Within rev-vdW-DF2, the band of the O-H stretch of hydrogen-bonded OH bonded to two Hf (4 modes per cell) on hydroxylated m-HfO₂(001) with 7.6 bridging OH/nm² (A_cell = 1.1 nm²) (remark: not checked against measurements) is found to have an infrared intensity (per cell, field normal to the surface) of 12 km/mol.

Au on C's site in 3C-SiC (F-43m) (charge +1) was studied in r2SCAN (remark: rough, as its electronic state depends on the k-points), where its on-site force constant of Au (softest direction) equals 14.9 eV/Å², its on-site force constant of Au (intermediate direction) equals 15.2 eV/Å² and its on-site force constant of Au (stiffest direction) equals 20.9 eV/Å².

A Si vacancy (charge -1; spin moment 1 μB; 0.9 Å into the Si from the interface; nearest its centre are Si at 1.3 Å, Si at 1.9 Å and O at 1.9 Å) in a stack of SiO₂ layer on the (111) surface of silicon was studied in PBEsol on HSE06 geometries (remark: atoms' shifts narrowly missed their lab check; one small model of the interface; the carrier is trapped on other atoms nearby), where its initial-state Si 2p binding-energy shift caused by the defect (one atom 3.9 Å from the defect's centre) equals -0.34 eV, its initial-state O 1s binding-energy shift caused by the defect (one atom 3.9 Å from the defect's centre, the lower in value of 2 sorts there) equals -0.32 eV, its initial-state O 1s binding-energy shift caused by the defect (one atom 3.9 Å from the defect's centre, the higher in value of 2 sorts there) equals -0.26 eV and its initial-state Si 2p binding-energy shift caused by the defect (one atom 4.0 Å from the defect's centre) equals -0.44 eV.

An O atom (bonded to 4 In; 2.23 Å from the defect) at interstitial H (charge -1; as H on metal; nearest metals Ga at 1.5 Å, In at 2.0 Å, In at 2.8 Å, Ga at 3.1 Å and In at 3.5 Å) in amorphous In-Ga mixed oxide with a molar In-to-Ga ratio of 1:1 was studied in r2SCAN (remark: not checked against measurements; a learned potential made the glass; usually not the lowest form at this charge; without the cell's charged background, about 0.2 eV higher per unit of positive charge; with the core hole its sign may differ), where its initial-state O 1s binding-energy shift (relative to its element's mean in the defect-free film) equals -0.21 eV and its initial-state O 1s binding-energy shift (relative to the same atom without the defect) equals -0.05 eV.

hydrogen loss from adsorbed (CH₃)₃CNH₂ ((CH₃)₃CNH₂* → CH₃C(CH₂)(CH₃)NH₂* + H*) on the Ru(0001) slab carrying 1.9 preadsorbed C5H4Me groups per nm² (lateral cell area: 1.59 nm²) was studied in harmonic transition-state theory on r²SCAN+rVV10//rev-vdW-DF2 (remark: the same calculation in rev-vdW-DF2 missed its lab check on clean surfaces' barriers; any barrier to entering the layer is left out; may be too fast, as any rise to the separated fragments isn't counted), where its log10 of the reaction probability per collision from the gas (300 °C, if the layer doesn't block it) equals 0.0.

A V_Ga-Zr_Ga pair in monoclinic Ga₂O₃ (Ga sites with 4 O ligands, mean bond length 1.84 Å, and 4 O ligands, mean bond length 1.84 Å, net spin moment 1 μB when the charge is -1 and 0 μB when it is -2, metastable geometry at charge -1) was studied in HSE06 (remark: it has rearranged away from the named sites; one charge is never the lowest (negative U); the carrier changes its orbital on the way; the host also self-traps holes; from an extrapolated curve; such barriers missed their lab check, and real ones can be far lower), where its classical capture barrier from the configuration-coordinate curves (hole capture at charge -2) equals 0.02 eV.

Within r²SCAN+rVV10, wurtzite-type AlN with magnesium substituted on 16.7% and hafnium on 16.7% of the cation sites ((0001)-oriented film at +1% epitaxial strain, biaxial, one Al₃₂Mg₈Hf₈N₄₈ special quasirandom structure, uniform switching through the hexagonal layered (h-BN-type) phase) is found to have a volume per cation site (at the transition state) of 20.64 Å³, a c/a ratio (at the transition state) of 1.365 and a computed band gap (at the transition state) of 1.2 eV.

The V_N–Cl complex in tungsten nitride (WN) (Pm3̄m, No. 221) (Cl with 4 W and 8 N neighbors) was studied in RPBE on rescaled r²SCAN geometries (remark: not checked against measurements; the lowest interstitial has a host atom off its site, which may take a high barrier to reach; in the undisturbed crystal it would dissolve less, bind to vacancies much more strongly and perhaps move faster), where its binding energy of interstitial Cl to the vacancy (positive if they attract, without zero-point energy) equals 3.16 eV and its binding energy of interstitial Cl to the vacancy (positive if they attract, with zero-point energy from r2SCAN) equals 3.16 eV.